Relaxed structures from a DFT study of these cases:
- the reaction Sc(PMe3)* + PMe3(g) → Sc(PMe3)2* at a top Sc atom (originally bonded to 6 F) on ScF3(100) at its sixfold site
- the reaction Sc(PMe3)2* + 3 F* → Sc vacancy + ScF3(PMe3)2(g) at a top Sc atom (originally bonded to 6 F) on ScF3(100) at its sixfold site
- the reaction Sc* + 3 F* → Sc vacancy + ScF3(g) at a top Sc atom (originally bonded to 6 F) on ScF3(100) at its sixfold site
- the reaction Sc* + 3 F* + 2 PMe3(g) → Sc vacancy + ScF3(PMe3)2(g) at a top Sc atom (originally bonded to 6 F) on ScF3(100) at its sixfold site
- the etch reaction ScF3(s) + 2 PMe3(g) → ScF3(PMe3)2(g) of bulk ScF3 (Pm-3m)
- a top Sc atom (originally bonded to 6 F) carrying 1 PMe3 on ScF3(100) at its sixfold site
- a top Sc atom (originally bonded to 6 F) carrying 2 PMe3 on ScF3(100) at its sixfold site

They can include metastable forms and reference structures, such as a clean host or a free molecule. Learned potentials proposed many of the starting structures, and made any amorphous part.

A slab (C6F90H18P2Sc30), relaxed in r2SCAN+rVV10 with the first 35 atoms held:
146
Lattice="12.7155 0 0 0 12.7155 0 0 0 32.5" pbc="T T F"
F 8.837 1.39 6.002
F 1.21 3.934 6.002
F 6.298 6.477 6
F 11.379 9.02 6.001
F 3.749 11.561 6.002
Sc 8.912 1.263 7.825
Sc 1.282 3.806 7.824
Sc 6.368 6.349 7.822
Sc 11.455 8.892 7.823
Sc 3.825 11.435 7.824
F 10.866 0.598 7.906
F 0.639 1.844 7.917
F 3.237 3.141 7.907
F 5.725 4.387 7.915
F 8.323 5.684 7.906
F 10.812 6.931 7.918
F 0.694 8.227 7.903
F 3.183 9.474 7.919
F 5.78 10.771 7.904
F 8.268 12.017 7.918
F 4.487 0.663 8.087
F 6.963 1.904 8.101
F 9.573 3.205 8.089
F 12.049 4.447 8.099
F 1.943 5.748 8.091
F 4.419 6.989 8.096
F 7.029 8.292 8.088
F 9.506 9.533 8.1
F 12.117 10.835 8.087
F 1.877 12.076 8.102
Sc 0.005 0.001 8.293
Sc 5.091 2.544 8.293
Sc 10.177 5.087 8.293
Sc 2.548 7.63 8.292
Sc 7.634 10.173 8.293
F 8.932 1.103 10.038
F 1.297 3.617 9.953
F 6.48 6.2 9.965
F 11.564 8.805 9.954
F 3.867 11.331 10.031
F 12.683 0.188 10.215
F 5.035 2.696 10.206
F 10.051 5.254 10.2
F 2.455 7.898 10.183
F 7.559 10.342 10.201
F 1.874 5.756 11.711
F 9.455 3.218 11.763
Sc 1.279 3.83 11.885
Sc 6.366 6.355 11.905
F 4.437 6.94 11.888
F 6.973 8.267 11.922
Sc 11.461 8.898 11.905
F 9.531 9.475 11.929
F 4.417 0.662 12.013
Sc 8.911 1.281 12.04
F 12.056 4.412 12.011
F 10.892 6.954 12.033
F 12.061 10.835 11.957
Sc 3.827 11.431 12.032
F 1.887 12.056 12.044
F 6.967 1.862 12.099
F 10.853 0.707 12.212
F 3.177 3.235 12.161
F 5.781 4.447 12.197
Sc 10.156 5.06 12.218
Sc 2.548 7.607 12.198
Sc 7.649 10.162 12.244
F 5.753 10.827 12.227
Sc 0.01 0.004 12.255
F 0.693 1.926 12.325
Sc 5.085 2.538 12.252
F 8.279 5.778 12.337
F 0.647 8.282 12.252
F 3.225 9.496 12.264
F 8.335 12.051 12.286
F 1.34 4.388 13.89
F 10.098 4.177 14.049
F 6.161 6.553 13.977
F 11.326 9.053 13.964
F 3.761 11.588 14.043
F 8.937 1.451 14.085
F 2.627 7.246 14.133
F 5.029 2.547 14.211
F 7.72 9.81 14.174
F 12.69 12.434 14.251
F 10.357 6.55 14.526
F 0.467 2.195 15.286
F 0.335 7.639 15.647
Sc 11.096 8.024 15.617
Sc 1.274 3.971 15.749
F 2.863 9.555 15.719
Sc 10.047 4.947 15.863
Sc 6.214 6.36 15.876
F 8.342 11.953 15.881
F 2.985 3.034 16.019
F 8.116 5.574 16.008
F 5.696 10.624 16.015
Sc 0.137 0.45 16.142
F 10.887 0.619 16.114
F 5.554 4.525 16.139
F 12.063 4.53 16.091
F 9.553 9.137 16.128
Sc 3.803 11.37 16.108
F 4.484 0.568 16.218
Sc 8.857 1.187 16.175
F 6.977 1.958 16.174
Sc 2.411 7.657 16.174
H 11.527 10.306 16.229
F 1.877 12.256 16.155
Sc 5.032 2.494 16.299
F 4.407 7.092 16.332
Sc 7.63 10.08 16.265
F 2.051 5.642 16.398
F 6.992 8.087 16.377
F 9.581 3.162 16.498
H 0.555 9.984 16.498
F 10.612 6.576 16.983
C 12.292 10.049 16.97
H 12.09 9.11 17.504
F 1.887 8.043 17.916
F 3.587 11.111 17.948
F 8.966 0.977 18.022
F 4.77 2.746 18.128
F 7.824 10.218 18.094
H 2.196 3.869 18.167
H 0.44 4.311 18.245
P 12.296 11.388 18.21
H 9.875 11.529 18.249
P 0.817 1.877 18.514
C 1.23 3.665 18.638
H 3.164 1.608 18.925
H 1.732 10.63 19.016
C 10.651 11.239 18.955
H 2.327 0.083 19.185
H 11.192 1.931 19.233
C 2.263 1.157 19.347
H 10.472 10.212 19.282
C 0.732 10.717 19.446
C 12.156 1.756 19.715
H 1.356 3.933 19.69
H 0.393 9.726 19.755
H 10.557 11.908 19.809
H 12.138 0.754 20.141
H 0.768 11.37 20.318
H 2.23 1.375 20.417
H 12.301 2.469 20.529

A slab (C6F90H18P2Sc30), relaxed in r2SCAN+rVV10 with the first 35 atoms held:
146
Lattice="12.7155 0 0 0 12.7155 0 0 0 32.5" pbc="T T F"
F 8.837 1.39 6.002
F 1.21 3.934 6.002
F 6.298 6.477 6
F 11.379 9.02 6.001
F 3.749 11.561 6.002
Sc 8.912 1.263 7.825
Sc 1.282 3.806 7.824
Sc 6.368 6.349 7.822
Sc 11.455 8.892 7.823
Sc 3.825 11.435 7.824
F 10.866 0.598 7.906
F 0.639 1.844 7.917
F 3.237 3.141 7.907
F 5.725 4.387 7.915
F 8.323 5.684 7.906
F 10.812 6.931 7.918
F 0.694 8.227 7.903
F 3.183 9.474 7.919
F 5.78 10.771 7.904
F 8.268 12.017 7.918
F 4.487 0.663 8.087
F 6.963 1.904 8.101
F 9.573 3.205 8.089
F 12.049 4.447 8.099
F 1.943 5.748 8.091
F 4.419 6.989 8.096
F 7.029 8.292 8.088
F 9.506 9.533 8.1
F 12.117 10.835 8.087
F 1.877 12.076 8.102
Sc 0.005 0.001 8.293
Sc 5.091 2.544 8.293
Sc 10.177 5.087 8.293
Sc 2.548 7.63 8.292
Sc 7.634 10.173 8.293
F 1.317 3.626 9.933
F 8.921 1.109 10.041
F 6.408 6.197 9.978
F 11.483 8.833 9.958
F 3.837 11.311 9.975
F 12.679 0.144 10.226
F 5.063 2.692 10.207
F 10.077 5.234 10.209
F 2.6 7.88 10.192
F 7.605 10.331 10.203
F 1.89 5.778 11.723
F 9.424 3.217 11.82
Sc 1.273 3.839 11.869
F 12.057 4.404 11.915
Sc 6.373 6.341 11.926
F 6.963 8.263 11.885
Sc 11.457 8.894 11.916
Sc 3.81 11.432 11.922
F 4.384 0.651 11.964
Sc 8.887 1.281 12.041
F 12.026 10.845 12.032
F 6.932 1.836 12.118
F 3.175 3.23 12.083
F 4.443 6.941 12.077
F 10.919 6.943 12.077
F 0.675 8.328 12.051
F 9.522 9.466 12.089
F 5.724 10.847 12.132
F 1.881 12.036 12.075
F 10.834 0.706 12.239
F 8.279 5.732 12.247
Sc 2.542 7.617 12.228
Sc 7.625 10.154 12.239
Sc 12.707 0.016 12.28
F 0.688 1.921 12.283
Sc 5.058 2.538 12.258
F 5.765 4.435 12.254
Sc 10.177 5.057 12.263
F 3.234 9.527 12.286
F 8.315 12.039 12.28
F 1.358 4.37 13.834
F 6.343 6.539 14
F 11.562 8.866 13.958
F 3.836 11.635 14.004
F 8.851 1.427 14.078
F 10.354 4.101 14.055
F 4.861 2.468 14.216
F 2.407 7.495 14.202
F 7.436 9.843 14.168
F 0.042 12.514 14.294
F 9.906 6.504 14.511
F 12.217 5.875 15.115
F 0.52 2.284 15.279
Sc 11.189 7.726 15.518
Sc 0.929 4.241 15.706
F 9.487 8.873 15.8
F 8.322 11.913 15.79
Sc 10.093 4.889 15.864
Sc 6.271 6.355 15.901
Sc 3.828 11.488 15.902
F 2.804 3.341 16.031
F 2.974 9.702 16.034
F 10.876 0.794 16.118
F 4.393 7.059 16.138
Sc 0.118 0.587 16.177
Sc 8.693 1.202 16.151
F 6.756 1.894 16.183
F 5.517 4.542 16.166
F 8.097 5.542 16.164
F 0.366 8.154 16.187
Sc 7.732 10.004 16.224
H 11.947 10.262 16.174
F 5.655 10.763 16.249
F 4.312 0.62 16.341
Sc 4.799 2.629 16.31
Sc 2.423 7.723 16.311
F 1.909 12.251 16.288
F 9.285 3.163 16.384
F 1.849 5.795 16.493
F 6.872 8.139 16.478
F 11.828 4.015 16.642
H 10.433 11.029 16.694
F 10.57 6.501 17.021
C 11.311 10.485 17.035
H 10.982 9.572 17.538
F 8.864 0.873 17.979
F 8.192 10.181 18.004
F 4.532 2.709 18.148
F 2.525 7.972 18.143
H 1.49 10.171 18.098
P 12.207 11.528 18.215
H 0.802 4.543 18.344
H 2.408 3.746 18.434
P 0.604 2.104 18.578
C 1.384 3.746 18.807
C 0.754 10.392 18.867
H 11.278 3.283 18.965
H 11.005 1.569 19.202
H 0.295 9.448 19.169
H 10.104 12.201 19.183
H 2.63 1.091 19.397
C 11.707 2.377 19.393
C 10.988 11.679 19.555
H 1.272 10.816 19.726
C 1.612 1.172 19.783
H 1.406 3.967 19.878
H 10.693 10.68 19.882
H 1.213 0.176 19.953
H 11.407 12.226 20.4
H 11.835 2.516 20.469
H 1.643 1.708 20.734

A slab (C6F90H18P2Sc30), relaxed in r2SCAN+rVV10 with the first 35 atoms held:
146
Lattice="12.7155 0 0 0 12.7155 0 0 0 32.5" pbc="T T F"
F 8.837 1.39 6.002
F 1.21 3.934 6.002
F 6.298 6.477 6
F 11.379 9.02 6.001
F 3.749 11.561 6.002
Sc 8.912 1.263 7.825
Sc 1.282 3.806 7.824
Sc 6.368 6.349 7.822
Sc 11.455 8.892 7.823
Sc 3.825 11.435 7.824
F 10.866 0.598 7.906
F 0.639 1.844 7.917
F 3.237 3.141 7.907
F 5.725 4.387 7.915
F 8.323 5.684 7.906
F 10.812 6.931 7.918
F 0.694 8.227 7.903
F 3.183 9.474 7.919
F 5.78 10.771 7.904
F 8.268 12.017 7.918
F 4.487 0.663 8.087
F 6.963 1.904 8.101
F 9.573 3.205 8.089
F 12.049 4.447 8.099
F 1.943 5.748 8.091
F 4.419 6.989 8.096
F 7.029 8.292 8.088
F 9.506 9.533 8.1
F 12.117 10.835 8.087
F 1.877 12.076 8.102
Sc 0.005 0.001 8.293
Sc 5.091 2.544 8.293
Sc 10.177 5.087 8.293
Sc 2.548 7.63 8.292
Sc 7.634 10.173 8.293
F 1.276 3.604 9.944
F 8.939 1.093 9.951
F 6.461 6.228 9.976
F 11.54 8.814 9.965
F 3.834 11.339 10.04
F 12.691 0.177 10.226
F 5.066 2.684 10.201
F 10.126 5.196 10.224
F 2.491 7.899 10.184
F 7.54 10.309 10.202
F 1.874 5.754 11.685
F 9.474 3.194 11.816
Sc 8.898 1.275 11.89
Sc 1.282 3.826 11.875
Sc 6.371 6.342 11.925
F 4.445 6.941 11.941
Sc 11.451 8.892 11.926
F 4.426 0.649 12.009
F 6.974 1.859 12.039
F 6.97 8.265 12.012
F 9.513 9.478 11.953
F 12.047 10.847 11.989
Sc 3.806 11.428 12.041
F 3.184 3.187 12.082
F 12.079 4.408 12.106
F 10.89 6.949 12.102
F 1.86 12.062 12.121
F 10.816 0.705 12.152
Sc 5.08 2.529 12.243
F 5.768 4.435 12.192
Sc 2.544 7.599 12.203
F 0.646 8.282 12.225
Sc 7.633 10.164 12.246
F 5.734 10.825 12.214
F 8.318 12.063 12.19
Sc 12.699 0.014 12.277
F 0.673 1.928 12.341
Sc 10.169 5.051 12.325
F 8.282 5.751 12.278
F 3.21 9.498 12.28
F 1.552 4.322 13.851
F 8.865 1.349 13.971
F 6.244 6.468 14.008
F 11.343 9.097 13.958
F 2.613 7.241 14.134
F 3.763 11.614 14.052
F 5.092 2.509 14.209
F 10.078 4.243 14.156
F 7.7 10.029 14.206
F 12.494 12.618 14.304
F 10.21 6.626 14.635
F 0.303 2.345 15.519
Sc 11.08 8.047 15.624
Sc 1.257 4.105 15.72
F 12.183 4.939 15.669
F 0.365 7.743 15.668
F 2.869 9.589 15.683
Sc 8.757 1.234 15.872
Sc 6.267 6.334 15.916
F 2.959 3.07 16.013
F 5.586 4.485 16.123
Sc 10.12 4.946 16.15
F 9.553 9.258 16.116
F 5.668 10.719 16.092
Sc 3.735 11.404 16.116
F 8.362 12.015 16.119
F 1.754 12.311 16.124
Sc 0.035 0.524 16.238
F 4.339 0.611 16.227
Sc 2.432 7.694 16.178
H 11.668 10.286 16.225
F 6.872 1.706 16.268
Sc 4.948 2.51 16.301
F 9.132 3.095 16.26
F 8.129 5.641 16.258
F 4.446 7.095 16.314
F 6.967 8.14 16.314
Sc 7.598 10.082 16.306
F 10.709 0.76 16.352
F 2.122 5.692 16.447
H 0.638 9.965 16.71
F 10.648 6.777 17.075
C 12.329 10.045 17.065
H 12.06 9.113 17.579
F 10.794 4.211 17.758
F 1.996 8.124 17.931
F 3.439 11.174 17.949
H 0.259 4.235 18.041
F 4.786 2.738 18.142
H 2.069 3.874 18.063
F 7.754 10.217 18.145
H 9.816 11.476 18.166
P 12.233 11.416 18.252
C 1.091 3.697 18.516
P 0.736 1.903 18.588
C 10.557 11.26 18.933
H 3.097 1.673 18.952
H 1.64 10.73 19.16
H 10.379 10.244 19.292
H 2.271 0.184 19.381
C 2.209 1.268 19.443
H 11.241 2.406 19.385
H 1.161 4.108 19.526
C 0.628 10.823 19.561
C 12.106 1.901 19.819
H 10.409 11.954 19.76
H 0.289 9.841 19.897
H 11.832 0.886 20.101
H 0.628 11.512 20.405
H 2.213 1.586 20.488
H 12.421 2.441 20.714

A slab (C6F90H18P2Sc30), relaxed in r2SCAN+rVV10 with the first 35 atoms held:
146
Lattice="12.7155 0 0 0 12.7155 0 0 0 32.5" pbc="T T F"
F 8.837 1.39 6.002
F 1.21 3.934 6.002
F 6.298 6.477 6
F 11.379 9.02 6.001
F 3.749 11.561 6.002
Sc 8.912 1.263 7.825
Sc 1.282 3.806 7.824
Sc 6.368 6.349 7.822
Sc 11.455 8.892 7.823
Sc 3.825 11.435 7.824
F 10.866 0.598 7.906
F 0.639 1.844 7.917
F 3.237 3.141 7.907
F 5.725 4.387 7.915
F 8.323 5.684 7.906
F 10.812 6.931 7.918
F 0.694 8.227 7.903
F 3.183 9.474 7.919
F 5.78 10.771 7.904
F 8.268 12.017 7.918
F 4.487 0.663 8.087
F 6.963 1.904 8.101
F 9.573 3.205 8.089
F 12.049 4.447 8.099
F 1.943 5.748 8.091
F 4.419 6.989 8.096
F 7.029 8.292 8.088
F 9.506 9.533 8.1
F 12.117 10.835 8.087
F 1.877 12.076 8.102
Sc 0.005 0.001 8.293
Sc 5.091 2.544 8.293
Sc 10.177 5.087 8.293
Sc 2.548 7.63 8.292
Sc 7.634 10.173 8.293
F 11.651 8.829 9.947
F 9.03 1.175 10.003
F 1.332 3.733 10.034
F 6.455 6.314 9.972
F 3.86 11.383 9.961
F 12.61 0.062 10.234
F 4.923 2.663 10.19
F 10.068 5.156 10.207
F 2.407 7.725 10.204
F 7.512 10.245 10.201
F 9.518 9.47 11.691
F 6.958 1.855 11.809
Sc 6.357 6.357 11.921
F 4.428 6.943 11.938
Sc 11.441 8.902 11.879
Sc 3.821 11.443 11.917
Sc 8.895 1.281 11.986
Sc 1.279 3.802 12.038
F 10.888 6.987 12.012
F 5.767 10.891 12.047
F 1.875 12.01 12.004
F 4.401 0.655 12.104
F 9.495 3.215 12.138
F 5.797 4.441 12.08
F 12.05 4.4 12.058
F 1.855 5.753 12.128
F 3.26 9.514 12.077
F 12.006 10.825 12.149
F 0.692 1.856 12.179
Sc 5.109 2.544 12.22
F 3.218 3.233 12.231
F 8.272 5.806 12.193
Sc 2.546 7.634 12.243
F 6.925 8.295 12.182
Sc 7.663 10.167 12.22
F 8.334 12.041 12.159
F 10.828 0.684 12.328
Sc 10.181 5.107 12.264
F 0.651 8.345 12.284
Sc 0.006 12.707 12.308
F 8.511 1.347 13.958
F 6.196 6.342 14.015
F 11.213 8.886 13.962
F 8.545 9.873 14.038
F 3.717 11.418 13.983
F 1.195 3.781 14.052
F 5.344 2.563 14.164
F 10.222 5.381 14.2
F 2.833 7.655 14.193
F 0.236 12.535 14.335
F 6.216 10.397 14.534
F 10.604 0.418 15.42
Sc 4.724 11.113 15.636
F 5.099 0.336 15.728
F 9.643 3.184 15.726
F 3.128 2.815 15.838
Sc 11.533 8.808 15.837
Sc 6.379 6.265 15.915
F 0.686 8.187 15.857
Sc 7.809 10.095 15.857
Sc 8.845 1.352 15.973
F 2.134 5.666 16.049
F 8.187 12.042 15.972
Sc 1.317 3.759 16.125
F 12.155 4.505 16.09
F 7.173 8.164 16.117
F 3.584 9.536 16.053
F 12.329 10.644 16.149
Sc 5.086 2.426 16.227
F 8.212 5.642 16.176
F 0.415 1.76 16.291
F 5.618 4.457 16.288
Sc 10.229 5.028 16.296
Sc 2.659 7.593 16.264
Sc 12.268 12.687 16.273
F 7.065 2.105 16.396
F 10.838 7.063 16.361
F 9.711 9.579 16.409
H 2.721 0.503 16.46
F 4.633 7.022 16.478
H 2.523 11.435 16.504
F 6.157 10.595 16.99
C 2.751 12.332 17.092
H 3.724 12.288 17.597
F 9.534 1.314 17.732
F 4.693 1.939 17.979
F 1.48 3.788 17.976
F 2.305 8.021 18.038
F 10.083 4.915 18.128
H 8.617 10.504 18.369
P 1.446 12.422 18.364
H 10.731 9.262 18.638
P 10.737 11.688 18.611
H 8.354 12.249 18.647
H 12.397 9.862 18.792
H 1.884 10.055 18.834
H 1.742 2.061 18.885
C 8.951 11.384 18.918
C 11.366 10.022 19.102
C 1.948 1.115 19.388
C 1.898 10.989 19.399
H 3.018 1.054 19.592
H 2.909 11.148 19.782
H 10.67 0.999 19.892
H 8.81 11.163 19.979
C 11.099 0.013 20.07
H 12.17 0.125 20.22
H 11.305 9.868 20.181
H 1.218 10.902 20.247
H 1.395 1.091 20.328
H 10.662 12.294 20.971

A slab (C6F90H18P2Sc30), relaxed in r2SCAN+rVV10 with the first 35 atoms held:
146
Lattice="12.7155 0 0 0 12.7155 0 0 0 32.5" pbc="T T F"
F 8.837 1.39 6.002
F 1.21 3.934 6.002
F 6.298 6.477 6
F 11.379 9.02 6.001
F 3.749 11.561 6.002
Sc 8.912 1.263 7.825
Sc 1.282 3.806 7.824
Sc 6.368 6.349 7.822
Sc 11.455 8.892 7.823
Sc 3.825 11.435 7.824
F 10.866 0.598 7.906
F 0.639 1.844 7.917
F 3.237 3.141 7.907
F 5.725 4.387 7.915
F 8.323 5.684 7.906
F 10.812 6.931 7.918
F 0.694 8.227 7.903
F 3.183 9.474 7.919
F 5.78 10.771 7.904
F 8.268 12.017 7.918
F 4.487 0.663 8.087
F 6.963 1.904 8.101
F 9.573 3.205 8.089
F 12.049 4.447 8.099
F 1.943 5.748 8.091
F 4.419 6.989 8.096
F 7.029 8.292 8.088
F 9.506 9.533 8.1
F 12.117 10.835 8.087
F 1.877 12.076 8.102
Sc 0.005 0.001 8.293
Sc 5.091 2.544 8.293
Sc 10.177 5.087 8.293
Sc 2.548 7.63 8.292
Sc 7.634 10.173 8.293
F 11.587 8.687 9.945
F 8.908 1.151 10
F 1.327 3.778 9.959
F 6.414 6.22 9.973
F 3.957 11.342 9.999
F 12.655 0.107 10.194
F 5.03 2.723 10.205
F 10.051 5.22 10.216
F 2.492 7.717 10.227
F 7.506 10.355 10.194
F 9.567 9.521 11.754
Sc 1.248 3.816 11.907
F 12.052 4.491 11.944
Sc 6.365 6.355 11.916
F 7.018 8.254 11.911
Sc 11.467 8.88 11.879
F 4.5 0.663 11.999
Sc 8.898 1.245 11.973
F 9.525 3.17 12.021
F 12.103 10.764 11.97
Sc 3.861 11.459 11.971
F 1.961 12.085 12.002
F 0.629 1.936 12.144
F 6.963 1.934 12.058
F 3.149 3.207 12.106
F 4.456 6.998 12.066
F 10.787 0.627 12.183
Sc 5.063 2.567 12.249
F 5.727 4.479 12.224
F 1.941 5.745 12.162
F 10.78 6.978 12.243
F 0.645 8.237 12.215
F 3.212 9.553 12.161
Sc 7.688 10.134 12.197
F 8.277 12.039 12.234
Sc 10.158 5.057 12.278
F 8.249 5.716 12.255
Sc 2.563 7.662 12.294
F 5.782 10.752 12.285
Sc 0.02 12.695 12.32
F 8.687 1.342 14.01
F 1.053 3.992 13.956
F 6.32 6.584 14.004
F 11.373 8.903 13.957
F 3.949 11.617 14.015
F 8.204 9.647 14.075
F 4.821 2.692 14.207
F 0.066 12.539 14.161
F 10.182 4.835 14.268
F 2.66 7.829 14.3
F 12.709 6.455 14.925
F 6.353 0.118 15.105
Sc 1.029 4.842 15.678
Sc 11.646 8.042 15.651
F 6.212 10.293 15.695
Sc 7.986 1.093 15.842
Sc 4.785 11.74 15.811
F 8.694 11.843 15.795
Sc 6.338 6.409 15.9
F 3.958 0.852 16.118
F 2.585 3.636 16.091
F 7.995 5.309 16.11
Sc 8.173 9.916 16.066
F 9.279 2.662 16.192
F 5.222 4.798 16.171
F 6.52 2.389 16.295
Sc 4.504 2.821 16.271
F 4.704 7.506 16.309
F 0.671 8.684 16.302
F 10.103 9.225 16.281
F 3.5 10.175 16.255
F 12.038 4.229 16.42
Sc 9.917 4.577 16.375
F 10.553 6.586 16.396
F 7.483 7.989 16.378
Sc 2.775 8.264 16.387
F 2.092 6.284 16.499
F 5.508 11.983 17.692
F 7.998 0.624 17.816
F 7.813 10.388 17.97
F 4.408 2.815 18.133
F 9.794 4.573 18.215
F 2.75 8.339 18.235
H 5.368 8.726 18.639
H 6.494 3.312 18.932
H 3.307 10.75 18.977
Sc 7.117 11.995 19.038
H 8.121 2.971 19.543
C 5.483 8.729 19.723
C 7.073 3.08 19.824
H 6.489 8.387 19.972
C 3.507 10.785 20.047
H 4.735 8.059 20.149
H 4.132 2.101 20.222
P 5.269 10.435 20.329
F 8.297 11.677 20.442
H 3.266 11.782 20.417
P 6.449 1.524 20.533
H 6.979 3.896 20.544
H 2.874 10.042 20.535
C 4.762 1.924 21.093
H 4.361 1.09 21.672
H 4.769 2.817 21.722
H 8.432 1.257 21.881
C 7.374 1.397 22.101
C 5.406 10.266 22.139
H 6.437 10.028 22.399
H 4.742 9.486 22.516
H 5.144 11.212 22.615
H 7.037 0.524 22.66
H 7.238 2.295 22.708

A slab (C6F90H18P2Sc30), relaxed in r2SCAN+rVV10 with the first 35 atoms held:
146
Lattice="12.7155 0 0 0 12.7155 0 0 0 32.5" pbc="T T F"
F 8.837 1.39 6.002
F 1.21 3.934 6.002
F 6.298 6.477 6
F 11.379 9.02 6.001
F 3.749 11.561 6.002
Sc 8.912 1.263 7.825
Sc 1.282 3.806 7.824
Sc 6.368 6.349 7.822
Sc 11.455 8.892 7.823
Sc 3.825 11.435 7.824
F 10.866 0.598 7.906
F 0.639 1.844 7.917
F 3.237 3.141 7.907
F 5.725 4.387 7.915
F 8.323 5.684 7.906
F 10.812 6.931 7.918
F 0.694 8.227 7.903
F 3.183 9.474 7.919
F 5.78 10.771 7.904
F 8.268 12.017 7.918
F 4.487 0.663 8.087
F 6.963 1.904 8.101
F 9.573 3.205 8.089
F 12.049 4.447 8.099
F 1.943 5.748 8.091
F 4.419 6.989 8.096
F 7.029 8.292 8.088
F 9.506 9.533 8.1
F 12.117 10.835 8.087
F 1.877 12.076 8.102
Sc 0.005 0.001 8.293
Sc 5.091 2.544 8.293
Sc 10.177 5.087 8.293
Sc 2.548 7.63 8.292
Sc 7.634 10.173 8.293
F 11.605 8.7 9.94
F 8.881 1.196 10.003
F 1.257 3.783 9.951
F 6.403 6.238 9.981
F 3.94 11.334 10.003
F 12.682 0.11 10.197
F 5.129 2.71 10.206
F 10.08 5.184 10.221
F 2.501 7.739 10.225
F 7.462 10.297 10.192
F 9.538 9.458 11.697
F 4.452 0.674 11.943
F 3.171 3.276 11.944
Sc 1.249 3.826 11.9
Sc 6.348 6.345 11.928
Sc 11.457 8.888 11.872
Sc 8.892 1.246 11.978
F 12.032 4.429 12.04
F 6.968 8.261 12.02
F 12.036 10.791 11.989
Sc 3.858 11.458 11.98
F 1.937 12.038 12.043
F 10.805 0.687 12.124
F 9.461 3.186 12.087
F 1.873 5.776 12.107
F 4.429 6.949 12.078
F 8.311 12.025 12.123
F 0.685 1.929 12.172
F 6.946 1.897 12.204
Sc 5.038 2.559 12.248
F 8.255 5.759 12.218
F 10.82 6.965 12.215
F 0.653 8.3 12.212
F 3.259 9.539 12.179
Sc 7.688 10.135 12.193
F 5.759 4.451 12.262
Sc 10.147 5.064 12.287
Sc 2.552 7.668 12.297
F 5.797 10.798 12.291
Sc 0.012 12.706 12.324
F 8.794 1.156 14.026
F 1.215 4.015 13.96
F 6.319 6.515 14.012
F 11.355 8.876 13.951
F 3.954 11.657 14.017
F 8.371 9.807 14.056
F 4.524 2.625 14.156
F 12.697 12.587 14.175
F 10.121 4.904 14.28
F 2.639 7.808 14.3
F 12.689 6.42 14.933
F 6.325 0.119 15.017
F 6.222 10.2 15.504
Sc 11.637 8.01 15.644
Sc 1.032 4.816 15.695
Sc 7.893 1.163 15.786
Sc 4.839 11.675 15.803
F 6.484 2.545 15.914
Sc 6.288 6.35 15.906
F 5.073 4.801 16.034
Sc 8.141 9.84 16.046
F 9.267 2.675 16.101
F 8.468 11.863 16.118
Sc 4.461 2.81 16.234
F 2.503 3.549 16.23
F 7.942 5.264 16.218
F 7.509 7.923 16.238
F 3.515 10.153 16.206
F 4.049 0.785 16.261
F 4.704 7.496 16.326
F 0.65 8.668 16.292
F 10.114 9.239 16.271
F 12.014 4.184 16.353
Sc 9.895 4.579 16.38
F 10.54 6.581 16.442
Sc 2.776 8.255 16.4
F 2.092 6.262 16.498
H 11.217 11.905 16.456
H 10.941 0.912 16.708
C 11.294 12.711 17.185
H 12.347 0.133 17.442
F 5.806 11.747 17.584
F 7.707 1.036 17.793
F 7.874 10.096 18.002
F 4.639 2.873 18.083
F 9.9 4.443 18.216
F 2.704 8.375 18.23
P 10.3 12.349 18.673
H 11.103 10.083 18.816
Sc 7.548 11.967 18.759
H 3.764 0.958 18.959
H 10.267 1.967 19.317
C 11.19 10.965 19.451
H 12.247 11.197 19.6
H 3.591 12.038 19.635
C 10.668 1.052 19.759
C 3.872 0.353 19.857
H 11.744 1.171 19.904
H 5.834 2.755 20.021
P 5.612 0.39 20.393
H 10.719 10.742 20.408
F 8.116 11.497 20.484
H 3.217 0.745 20.638
H 10.191 0.892 20.727
C 5.891 2.116 20.902
H 6.882 2.205 21.35
H 5.141 2.434 21.629
H 5.293 11.167 21.8
C 5.562 12.209 21.979
H 6.554 12.222 22.428
H 4.836 12.655 22.661
